CoTeMoO$_6$, neutral Co vacancy in a sheet, calculated in a cell of 36 atoms by HSE06 hybrid DFT (remark: not the ground state; doubtful) → VBM depth below vacuum 8.34 eV